| Crystal | Symmetry | System | Theory | Remark | Result |
|---|---|---|---|---|---|
| amorphous oxide with a metal composition of In:Ga:Zn = 1:1:4 | - | Zn atom (bonded to 4 O; 2.96 Å from the defect) at an O vacancy (charge 0; the missing O was bonded to 3 Zn; nearest metals Zn at 1.6 Å, Zn at 1.7 Å, Zn at 2.1 Å, Zn at 3.0 Å and Zn at 3.0 Å) | LAK on r2SCAN geometries | such values missed their lab check; a learned potential made the glass | quadrupole coupling C_Q of ⁶⁷Zn 14.2 MHz |
| amorphous oxide with a metal composition of In:Ga:Zn = 2:1:2 | - | In atom (bonded to 5 O; 3.74 Å from the defect) at interstitial H (charge -1; as a hydroxyl; nearest metals Zn at 2.4 Å, Zn at 2.5 Å, In at 2.7 Å, In at 2.9 Å and In at 3.0 Å) | r2SCAN | not checked against measurements; a learned potential made the glass; it may ionize in a larger cell; metals trap two of the electrons, and in HSE06 such forms are almost never as stable as charge +1; includes a lasting rearrangement of the glass; without the cell's charged background, about 0.2 eV higher per unit of positive charge; with the core hole its sign may differ | initial-state In 1s binding-energy shift (relative to its element's mean in the defect-free film) -0.05 eV; initial-state In 1s binding-energy shift (relative to the same atom without the defect) -0.15 eV |
| a Ge vacancy near the interface of GeO2 on Ge(001) | - | 0.1 Å into the amorphous GeO2 from interface 2, at a site bonded to 1 Ge + 3 O | HSE06 | one site in one model; the defect moves or rebonds away from this site | net spin moment (charge state -1) 1 μB; shortest distance across the vacancy, O-Ge (charge state -1) 1.73 Å; largest Hirshfeld spin of one atom, on Ge (charge state -1) 0.43 μB |
| aqueous reaction of [VO(C2H5NO2)(OH)2(H2O)2]⁺ with C2H5NO2 to form [VO2(C2H5NO2)2(H2O)]⁺ and 2 H2O | - | ligand, in any protonation state: glycinate | ωB97M-V/SMD//B3LYP-D4 with 12 explicit outer waters plus a DLPNO-CCSD(T) correction found without them | not checked against measurements, and ωB97M-V/SMD's mean absolute error on binding constants is 2.5 log units | log10 of the equilibrium constant at 25 °C 7.2 |
| MoP | P-6m2, no. 187 | Pd-for-P substitution | optB86b-vdW on r2SCAN geometries | not checked against measurements | solution energy (against bulk Pd and bulk P) 3.09 eV |
| aqueous cleavage of the Si-O bond of SiF-O at a corner of the prism Si6O9, on the edge between its two triangles, whose other corners bear H (a cluster model of SiO2) by F⁻ | - | microsolvated by 3 extra waters, 1 mol/L etchant, associative route, not the most favorable path found | LC-ωPBE-D3(BJ)/SMD//B3LYP-D4 | this method missed its lab check | Gibbs energy barrier at 25 °C (largest rise from the reactants or any minimum reached first) 60.6 kJ/mol |
| pristine (010) facet of β-phase Ga2O3 | - | surface Ga atom (bonded to 5 O; 1.6 Å below the adsorbate-free surface's top heavy atom) beside reacted SiH(NMe2)3 (split into C4H12N2Si (on Ga and O), H (on Ga) and C2H6N (on Ga)), surface coverage 0.73 nm⁻² | r2SCAN on r2SCAN+rVV10 geometries | the surface is metastable, as it has a lower form; other products may be lower | Bader charge of Ga (ground state) 1.92 e; Bader charge of Ga (with the core hole, counting its charge) 2.28 e |
| wurtzite AlN | P6_3mc, no. 186 | Hf-for-Al substitution adjacent to a N self-interstitial, charge +1, spin 1/2, about C1 symmetry, nucleus: Al with 4 N at 1.86 to 1.93 Å, 2.35 Å from the atom with the most spin | PBEsol on HSE06 geometries | the isotropic part lacks core polarization | isotropic ²⁷Al hyperfine coupling a 28.4 MHz; axial ²⁷Al hyperfine coupling b (A∥ = a + 2b) 4.58 MHz |
| tetragonal P42/nmc ZrO2 with La and W substituting 12.5% and 6.25% of the cations, respectively | - | σ = 0, single SQS configuration, Zr26La4W2O64 | HSE06 | the same calculation in r2SCAN+rVV10 missed its lab check; the tetragonal cell is distorted, and is tetragonal only on average; the cell is held, and may deform if free; functionals disagree widely | mean static permittivity (at fixed strain) 49.0; lowest principal static permittivity (at fixed strain) 23.8; middle principal static permittivity (at fixed strain) 53.9; highest principal static permittivity (at fixed strain) 69.2 |
| breakup of surface-bound HCOOH into adsorbed HCO and OH fragments on the (111) face of iridium already carrying 2.9 CH2CHCH2 per square nanometer | - | in-plane cell area 1.03 nm² | rev-vdW-DF2 | this method missed its lab check on clean surfaces' barriers; any barrier to entering the layer is left out | energy of the transition state relative to the gas-phase reactant -0.32 eV |
| hydroxylated monoclinic HfO2(001), with 7.6 bridging OH per nm² | - | surface Hf atom (bonded to 6 O, and to N of the adsorbate; 1.1 Å below the adsorbate-free surface's top heavy atom) beside intact adsorbed N2H4, coverage 0.95 per nm² | PBEsol ΔSCF on r2SCAN+rVV10 geometries | its lab check passed, but had no case like this; its calibration, in a metal, may not carry over; less sure for a transition metal in a compound | core-level Hf 4f7/2 binding energy (from the vacuum level of the adsorbate-free surface, calibrated to one measured line) 20.99 eV |
| Ge–O bond cleavage of the Ge(GeH3)3–OGeH3 cluster (native GeOx model) by HF2⁻ in water | - | plus 3 explicit H2O, etchant conc. 1 M, proceeding associatively | r2SCAN-D4/SMD//B3LYP-D4 | this method missed its lab check; the change with temperature is unreliable | log10 of the Eyring rate per bond in s⁻¹ (80 °C, 1 mol/L of etchant) 1.8 |
| clean Ge(001)-2×1, strained by −3.0% in its plane | - | neutral Al atom on Ge's site, 1.20 nm² cell | rev-vdW-DF2//r2SCAN+rVV10 | r2SCAN+rVV10 missed its lab check | segregation energy from the ninth atomic layer to the sixth atomic layer (negative if favourable) 0.00 eV |
| IrAl | Pm-3m | Au migration by the vacancy mechanism, on Ir's site, paired with a vacancy of Ir | optB86b-vdW on r2SCAN geometries | not checked against measurements; an upper bound; activation energies built on it missed their lab check | migration barrier (in all three dimensions) 4.22 eV; top of the highest hop in which the guest moves (above the lowest guest-vacancy pair) 2.22 eV |
| first transition state in the aqueous oxidation of the Si-Si bond of SiF2-Si on an edge of a ten-atom cage cut from silicon and capped with H, as on a (100) face (a cluster model of silicon) by H2SO5 | - | 3 further explicit waters, etchant at 1 mol/L, its parts already together, multistep oxidation; at this point: Si-O forms and H transfer | B3LYP-D4/C-PCM | - | Si-Si distance (bond to the leaving group) 2.356 Å; magnitude of the imaginary frequency 389 cm-1; Si-O distance (forming bond) 2.022 Å; angle between the forming bond and the bond to the leaving group 88 degrees |
| amorphous oxide with a metal composition of In:Ga:Zn = 1:3:2 | - | O atom (bonded to 1 In, 1 Ga and 2 Zn at 1.93 to 2.22 Å), pristine, quenched model 6 | r2SCAN with semicore states | such values missed their lab check; a learned potential made the glass | quadrupole coupling C_Q of ¹⁷O -2.83 MHz |